## otherwise chlorine-terminated Si(001)-2×1 surface, reaction Ge2H6(g) → Ge2H5* + H* (dissociative adsorption) at the two atoms of one dimer (bare Si and bare Si), computational cell spanning 2.36 nm^2
RPBE//r2SCAN+rVV10 results
remark: not checked against measurements
binding energy of the reactant to the surface (negative if bound): -0.06 eV
energy of reaction from isolated reactants to product: -1.77 eV

## amorphous SiO2 with 4.1 OH per nm², etch step (*O)SiF3 + CH2F2(g) → *OCH2F + SiF4(g) (CH2F2 breaking the last Si-O back bond; once the site has reacted with 2 HF), at the Si that starts bonded to F at 1.56, F at 1.57, F at 1.57 and O at 1.60 Å, whose 1.60 Å bond breaks, 1.45 nm² cell
HSE06-D3(BJ)//r2SCAN+rVV10 with a ωB97M-V cluster correction results
remark: not checked against measurements; one patch of a glass that a learned potential made; one site of one small amorphous model; the surface is metastable, as it has a lower form
adsorption energy ΔE_ads of the unreacted species (more negative = more strongly bound): -0.30 eV
energy of reaction for infinitely separated reactants and products: 0.14 eV
energy of the adsorbed products relative to the separated reactants: -0.21 eV